First-principles data

At the PET-MAD-S 1.6 (machine-learned potential) level, rock-salt ZrN (uniaxial strain ε = +2% along [001]) shows a strain energy of 6.228 meV/atom and a uniaxial normal stress (compression negative) of 8.015 GPa.

At the DFT-PBEsol level, high quartz (SiO$_{2}$) (+0.75% (10$\bar{1}$0) biaxial strain) shows a strain energy of 0.962 meV/atom and a direction-averaged in-plane stress σ$_{ip}$ (positive for tension) of 1.540 GPa.

At the PBE+D3(BJ) level, antifluorite Li$_{2}$O (+2% (111) biaxial strain, out-of-plane dimension fixed) shows a strain energy of 4.138 meV/atom and a direction-averaged in-plane stress σ$_{ip}$ (positive for tension) of 4.102 GPa.

At the MACE-MPA-0+D3(BJ) (machine-learned potential) level, B3 AlP (uniaxial strain ε = +3% along [001]) shows a strain energy of 4.138 meV/atom and a uniaxial normal stress (compression negative) of 2.309 GPa.

At the LAK level, HfPtSi (hafnium platinum silicide) (space group F$\bar{4}$3m, cubic) (uniaxial strain ε = +2% along [001]) shows a strain energy of 3.376 meV/atom and a uniaxial normal stress (compression negative) of 2.872 GPa.

At the CHGNet 0.3.0 (machine-learned potential) level, AlBP2 (space group Pm) (-1% uniaxial strain along [001]) shows a strain energy of 0.402 meV/atom and a uniaxial normal stress (compression negative) of -0.826 GPa.

At the MACE-MPA-0 (machine-learned potential) level, CrFeCo$_{2}$N$_{4}$ (chromium iron cobalt nitride) (space group Cm, monoclinic) (-0.5% (001) biaxial strain) shows a strain energy of 0.235 meV/atom and a direction-averaged in-plane stress σ$_{ip}$ (positive for tension) of -0.756 GPa.

According to DFT-PBEsol, ordered In$_{0.5}$Ga$_{0.5}$AlO$_{3}$ (space group Cm, monoclinic) (uniaxial strain ε = -1% along [100]) has a strain energy of 0.555 meV/atom and a uniaxial normal stress (compression negative) of -1.455 GPa.